| Crystal | System | Functional | Remark | Harmonic wavenumber [cm-1] |
|---|---|---|---|---|
| α-cristobalite SiO2(101) with 4.9 single silanols per nm² | band of the Si-O stretch of O bonded to Hf and Si (mixed with the bend of OH bonded to Hf and Si; one mode per cell) at the reacting site after the step O-HfCl2(OH)* + H2O → O-HfCl(OH)2* + HCl (earlier: HfCl4 binds at O-H and loses Cl as HCl, then H2O replaces the grafted group's Cl with OH, releasing HCl), 1.6 nm² cell | r2SCAN+rVV10 | such values missed their lab check in r2SCAN+rVV10; the product may have lower forms | 1021 |